AgYBaTe3 (space group Cmcm, #63), substitutional Sr on the Ba site, site fraction 1/6 | PET-MAD-S 1.6 (machine-learned potential) | ΔE_sub 0.54 eV
potassium hydrosulfide (space group Cmcm, #63), substitutional P on the S site, site fraction 1/8 | SCAN (remark: doubtful: it includes the strain energy of another functional's geometry) | ΔE_sub 2.72 eV
pyrite-type lead dioxide, substitutional Rh on the Pb site, site fraction 1/8 | r2SCAN | ΔE_sub 0.94 eV
Pt2LaMg2 (space group I4/mmm, #139), substitutional Au on the Pt site, site fraction 1/10 | HSE06 | ΔE_sub 0.84 eV
Nb2AlC MAX phase (space group P63/mmc), Cr substituting for Al, 1 in 8 | r2SCAN+rVV10 (remark: doubtful) | ΔE_sub 1.79 eV
In3GaAs4 (space group P-4m2), Ge substituting for In (site 3 of 3), 1 in 12 | PBEsol (remark: doubtful) | ΔE_sub 0.78 eV
ScZrPd4Ga2 (space group P-6m2), Pt substituting for Pd (next to 3 Ga, 4 Pd, 3 Sc and 1 Zr), 1 in 16 | PET-OMat-S (machine-learned potential) | ΔE_sub -0.44 eV
HgCu2SiS4 (space group Pmn21, #31), substitutional Sn on the Si site, site fraction 1/4 | r2SCAN | ΔE_sub 1.08 eV
Hg2AgBS4 (space group Pmn21, #31), substitutional Au on the Hg site, site fraction 1/8 | LDA (remark: doubtful: it includes the strain energy of another functional's geometry) | ΔE_sub 1.28 eV
Cu2ZnIn2S5 (space group P1), Hg substituting for In (site 1 of 2), 1 in 8 | PET-OMat-S (machine-learned potential) | ΔE_sub 1.25 eV
Ti2NbHfO8 (space group Pmm2, #25), substitutional F on the O site (site 8 of 8), site fraction 1/16 | r2SCAN (remark: doubtful) | ΔE_sub 0.07 eV
Mg4IrCu (space group I422), Ag substituting for Mg, 1 in 32 | MACE-MPA-0 (machine-learned potential) | ΔE_sub 0.48 eV